tetragonal Ag3CuS2 (#141) / r2SCAN+D4 / lattice parameter along the a axis: 8.226 angstrom / c: 12.549 angstrom; vs measured: a = 8.633, c = 11.743 Å (jalpaite)
rhombohedral TlBiTe2 (thallium bismuth telluride) (#166) / r²SCAN / volume per atom: 35.7 Å³/atom